First-principles data

[r2SCANh] CuMg23Cd7GaO32 in Cm: calculated band gap with SOC = 1.66 eV, mass per unit volume = 4.08 g/cm³, energy relative to the most stable decomposition products = 119 meV per atom
[r2SCANh] NbTa12Y3O36 in P1: calculated band gap with SOC = 1.72 eV, mass per unit volume = 8.08 g/cm³, energy relative to the most stable decomposition products = 30 meV per atom
[r2SCANh] YAgBi22Al8O48 in Pm: calculated band gap with SOC = 1.65 eV, mass per unit volume = 8.06 g/cm³, energy relative to the most stable decomposition products = 100 meV per atom
[HSE] Ag4Hg4V3O12(PO4) in C2: calculated band gap with SOC = 2.82 eV
[HSE] Sn2K6SiS9 in Pnma: calculated band gap with SOC = 1.81 eV
[HSEsol] Mg11GeTe8Se4 in P1: calculated band gap with SOC = 1.99 eV, mass per unit volume = 3.78 g/cm³, energy relative to the most stable decomposition products = 60 meV per atom
[HSEsol] In2Be15Mg7Te24 in P1: calculated band gap with SOC = 0.96 eV, mass per unit volume = 4.82 g/cm³, energy relative to the most stable decomposition products = 88 meV per atom
[HSE] MnGd16Si7O40 in P1: calculated band gap with SOC = 2.93 eV
[r²SCAN] Hg2Cd5Zn2Te3Se6 in P1, temperature: 300, carriers: electrons, doping: 19: calculated band gap with SOC = 0.61 eV
[HSE] OsZn6Mg47N36 in P-6: calculated band gap with SOC = 1.15 eV
[HSE] Zr3Ba4TeO12 in Im-3m: calculated band gap with SOC = 2.73 eV
[HSE] Pb15Zr16O48Te in C2: calculated band gap with SOC = 1.95 eV, mass per unit volume = 7.80 g/cm³, energy relative to the most stable decomposition products = 78 meV per atom
[r2SCANh] InBi16AgLu14O48 in P1: calculated band gap with SOC = 1.83 eV, mass per unit volume = 9.19 g/cm³, energy relative to the most stable decomposition products = 59 meV per atom
[r²SCAN] Ca6Ge8SbO24 in C2: calculated band gap with SOC = 1.73 eV
[HSE] WRuTi14Bi16O56 in C2: calculated band gap with SOC = 1.15 eV
[HSE] Tb7BiO12 in Pcca (remark: 4f levels left out): calculated band gap with SOC = 3.43 eV
[r²SCAN] Sr7Sn23Sb2O32 in P1: calculated band gap with SOC = 0.69 eV
[HSE] SrGe3SiO9 in P3: calculated band gap with SOC = 5.33 eV, energy relative to the most stable decomposition products = 13 meV per atom
[HSE] Cd3HgLi8S8 in Cmm2: calculated band gap with SOC = 2.75 eV
[HSE] Sn4HfMg4GeF30 in P-1: calculated band gap with SOC = 4.75 eV
[HSE] K19BaOC8N16F3 in Cm: calculated band gap with SOC = 4.53 eV
[HSE] Cd8TeS15 in R3: calculated band gap with SOC = 1.94 eV
[HSE] Hf3Sc6Ag2Sr6Ba6Li4O24Te6 in Immm: calculated band gap with SOC = 2.84 eV
[HSEsol] AuBi7K24Cl48 in P-1: calculated band gap with SOC = 2.09 eV, mass per unit volume = 2.86 g/cm³, energy relative to the most stable decomposition products = 14 meV per atom
[r2SCANh] TaTi7Mg31CuN32 in P1: calculated band gap with SOC = 1.61 eV, mass per unit volume = 3.47 g/cm³, energy relative to the most stable decomposition products = 62 meV per atom
[HSE] W6ThLa3O24 in P1: calculated band gap with SOC = 2.18 eV, energy relative to the most stable decomposition products = 30 meV per atom
[LAK] Sc24GeTe11S24 in Pmmm: calculated band gap with SOC = 0.62 eV
[HSE] Al6ZnGeP8 in Cm: calculated band gap with SOC = 1.35 eV
[HSE] Mo16V16O87Te in Cm: calculated band gap with SOC = 1.28 eV
[r2SCANh] CuZn7Al7GeP8S8 in R3m: calculated band gap with SOC = 1.45 eV, mass per unit volume = 3.37 g/cm³, energy relative to the most stable decomposition products = 23 meV per atom
[r2SCANh] Al8Bi22AgLaO48 in Pm: calculated band gap with SOC = 1.60 eV, mass per unit volume = 8.03 g/cm³, energy relative to the most stable decomposition products = 101 meV per atom
[HSE06+D3] PtSeO3 in C2/m: calculated band gap with SOC = 2.40 eV, energy relative to the most stable decomposition products = 67 meV per atom